Computed values

WS2 (P6_3/mmc), 2H, tensile loading ∥ [0001], uniaxial stress state by r2SCAN+rVV10 → volume change (at 12.5% tensile strain) 12.2 %